Formula	Space group	Case	measured	Method	Remark	Result
CdGeI6	P312	ultrathin sheet, N = 2 layers	-	PBE+D3(BJ)	-	energy of cleavage 0.21 J m⁻²
InCu3O2	R-3m	-	-	PBEsol	-	mean atomic volume 15.2 Å3/atom
Pt2GeSi	Pmc2_1	(010) surface plane, t_film = 6.1 Å	-	r2SCAN	-	work function Φ 4.80 eV
SnSiGe2	P3m1	In_Si (site 3 of 3), 1 out of 9	-	PBE	doubtful	net spin magnetization integrated over the cell 0.493 μB; largest on-site spin moment 0.019 μB
zirconia	Pnma	(010) surface plane, t_film = 4.0 Å	ZrO2 (phase not stated): electron affinity = 2.4 eV	PBEsol	-	CBM depth below vacuum 2.65 eV
titanium	-	(10-10) surface slab, ca. 10 Å thick	-	PBE	-	work function Φ 3.86 eV
WP	P-6m2	neutral P interstitial, 36-atom cell	-	LAK	-	near-Fermi-level density of states (DOS, window half-width ≈ 0.4 eV) 0.370 states/eV per atom
Ga3Ru	P4_2/mnm	(100) surface plane, t_film = 6.4 Å	-	PET-OMat-S (machine-learned potential)	-	surface energy per unit area 1.70 J m⁻²
GeSi2N4	P2_1/m	(010) surface plane, t_film = 7.5 Å	-	HSE06@PBE	-	IP 6.72 eV
Sc2YN3	C2/m	(010) surface plane, t_film = 14.8 Å	-	PBE	-	IP 2.83 eV
stannite SnHgCu2Se4	-	Va_Se^{0}, 32-atom simulation cell, with respect to the elemental phases	-	LAK	doubtful: it includes the strain energy of another functional's geometry	E_form 1.00 eV
VHfO4	Cmmm	(100) surface plane, t_film = 9.8 Å	-	PBEsol	-	magnetic moment 0.17 μB per atom